Task: estimate the HSE06 result for a P–P defect pair (P(C)–P(Si)) in 4H-SiC (P63mc, #186) (4H polytype, charge +1, spin 1/2, on the hexagonal site of C and the quasi-cubic site of Si, about Cs symmetry, nucleus: Si with 4 C at 1.88 to 1.90 Å, 2.78 Å from the atom with the most spin) (remark: this charge is never the stable one; rough, as it's sensitive to the k-mesh; the isotropic part lacks core polarization).
Answer: isotropic hyperfine interaction with the ²⁹Si nucleus -1.45 MHz and anisotropic ²⁹Si hyperfine constant b (A∥ = a + 2b) -1.32 MHz

Q: What does DD-PBE0 on HSE06 geometries give for a Pt–Li defect pair (Pt(Si)–Li(i)) in diamond cubic Si (Fd-3m, #227) (charge 0, spin 1/2, about C1 symmetry, nucleus: Si with 4 Si at 2.35 to 2.36 Å, 5.96 Å from the atom with the most spin, mean of 2 alike) (remark: the ground state is unsure; the isotropic part lacks core polarization)?
A: The isotropic hyperfine interaction with the ²⁹Si nucleus is -25.5 MHz and the anisotropic ²⁹Si hyperfine constant b (A∥ = a + 2b) is -4.01 MHz.

Q: What does DD-PBE0 on HSE06 geometries give for a S–O defect pair (S(O)–O(i)) in α-quartz SiO2 (charge -1, spin 1/2, about C1 symmetry, nucleus: Si with 4 O at 1.64 to 1.77 Å and 1 S at 2.09 Å, 2.09 Å from the atom with the most spin) (remark: this charge is never the stable one; the isotropic part lacks core polarization)?
A: The isotropic hyperfine interaction with the ²⁹Si nucleus is 14.5 MHz and the anisotropic ²⁹Si hyperfine constant b (A∥ = a + 2b) is -0.98 MHz.

Task: estimate the PBEsol on HSE06 geometries result for a C–Ge defect pair (C(Si)–Ge(Si)) in β-Si3N4 (P63/m, #176) (charge +1, spin 1/2, about C1 symmetry, nucleus: Si with 4 N at 1.72 to 1.73 Å, 1.72 Å from the atom with the most spin) (remark: the isotropic part lacks core polarization).
Answer: isotropic hyperfine interaction with the ²⁹Si nucleus 23.4 MHz and anisotropic ²⁹Si hyperfine constant b (A∥ = a + 2b) 0.78 MHz

Q: What does r²SCAN on HSE06 geometries give for Cr on Si's site in zinc-blende SiGe (F-43m) (an ordered alloy, charge 0, spin 1, about Td symmetry, nucleus: Si with 4 Ge at 2.39 to 2.40 Å, 3.92 Å from the atom with the most spin, mean of 12 alike) (remark: may be spin-contaminated; the isotropic part lacks core polarization)?
A: The isotropic hyperfine interaction with the ²⁹Si nucleus is -7.63 MHz and the anisotropic ²⁹Si hyperfine constant b (A∥ = a + 2b) is 0.40 MHz.

Task: estimate the PBEsol on HSE06 geometries result for a B–F defect pair (B(Si)–F(O)) in HfSiO4 (I41/amd, #141) (charge +1, spin 1/2, about Cs symmetry, nucleus: Si with 4 O at 1.62 to 1.63 Å, 3.2 Å from the atom with the most spin) (remark: the isotropic part lacks core polarization).
Answer: isotropic hyperfine interaction with the ²⁹Si nucleus 2.62 MHz and anisotropic ²⁹Si hyperfine constant b (A∥ = a + 2b) -0.22 MHz